At the LDA level, 2L MoSi₂N₄ (parallel, AbBcBbA BcCaCcB) (strain: -2% biaxial, stacking order: bottom → top, anions: uppercase) (remark: not checked against measurements) shows a vacuum-aligned VBM (upper-side vacuum) of -5.725 eV and a CBM energy referenced to the top-surface vacuum level of -3.572 eV.